Formula	Space group	Method	Result
Dy2O2S (dysprosium oxysulfide)	P-3m1	DFT-r2SCAN	CBM effective mass 0.67 m_e
Sb3SeBr4Cl3	P3m1	r²SCAN+rVV10	EFG V_zz (Cl) -11.9 ×10²¹ V/m²; Cl-site field-gradient asymmetry parameter 0.02; magnitude of C_Q(Cl) 23.5 MHz; position of the highest-frequency peak in the chlorine NQR spectrum 11.8 MHz
VFe4Rh	F-43m	DFT-r2SCAN	n(V 3d) per atom summed over filled states 3.8; occupied V 3d band centre relative to E_F -1.86 eV; n(Fe 3d) per atom summed over filled states 6.7; occupied Fe 3d band centre relative to E_F -2.61 eV; n(Rh 4d) per atom summed over filled states 8.4; occupied Rh 4d band centre relative to E_F -2.57 eV
Rb4Ce3YS8	R-3m	r²SCAN+rVV10	in-plane (ab) electron effective mass 1.1 m_e; electron mass parallel to the c-axis 1.1 m_e